Simulation summary

Ga2CuAsTe2, slab cut parallel to the (100) plane, about 10 Å thick, orientation given in the ordered crystal's axes, with phosphorus in place of the outermost arsenic by PBEsol -> average nearest-neighbor distance 2.470 Å, thickness d from the bottommost to the topmost atom 8.865 Å, substituent–host nearest-neighbor distance in the film 2.364 Å